Calculated properties

Formula; Symmetry; Case; Theory; Remark; Work function Φ [eV]
SnZn2Sc2; P4/mbm; (100) surface plane, 13.6 Å slab; GGA-PBEsol; -; 3.58
PdNb; -; thin (101)-oriented layer, thickness ≈ 9 Å, indexed as {111} in the underlying cubic cell; HSE06 hybrid DFT; -; 4.60
Sn3AgNi3; Cm; (010) surface plane, 10.2 Å slab; HSE06 hybrid DFT; -; 4.48
AlInSc; P-6m2; (11-20) surface plane, 9.3 Å slab; N12; -; 3.82
VNICl3; -; sulfur replacing chlorine (site 3 of 3) in a sheet, 16.7% S substitution; DFT-LDA; doubtful; 6.49
NiSr2H5; I4mm; (100) surface plane, 10.3 Å slab; HSE06 hybrid DFT; -; 2.33
Mg2PdAu8; C2/m; (001) surface, 18.6 Å film; r2SCAN+rVV10; -; 4.77
Rh2LaB2N; I4/mmm; (100) surface plane, 7.7 Å slab; r2SCAN+rVV10; -; 3.84
NiLuLiGe; F-43m; (110) surface plane, 8.7 Å slab; r2SCAN meta-GGA; -; 2.51
La2SeSTe4; Amm2; nanosheet, 1L; rVV10; doubtful: the differences between the cells may be largely numerical noise or rounding; 5.06
Ir2LaB2C; I4/mmm; (100) surface plane, 5.8 Å slab; vdW-DF-cx; -; 4.00
WYB4; Pbam; (010) surface plane, 17.4 Å slab; vdW-DF3-opt2; -; 4.51
AlAsO4; P21; (100) surface plane, 13.3 Å slab; GGA-PBEsol; doubtful: a missing or small moment may come from starting with too little spin, or none; 7.46
MnZr4; I4/m; (110) surface plane, 11.0 Å slab; HSE06 hybrid DFT; -; 3.62
Ga3NiMg2; -; thin (010)-oriented layer, slab thickness of about 8 Å, indexed in the ordered cell, Mg atoms nearest the surface replaced with Li; HSE06 hybrid DFT; -; 3.32
Cu3Pd2Y2; C2/m; (100) surface plane, 8.9 Å slab; DFT-LDA; -; 3.22